First-principles data

low-density a-InGaZnO4 model with ρ = 5.24 g·cm⁻³, O atom (bonded to 1 In and 2 Ga at 1.84 to 2.10 Å), pristine, quenched model 5 / r2SCAN with semicore states (remark: such values missed their lab check; a learned potential made the glass) / quadrupole coupling C_Q of ¹⁷O: 5.39 MHz